Simulation summary

- Mg4Zn2S4TeSe (Cm): DFT (LDA) cell volume per atom 22.8 Å^3/atom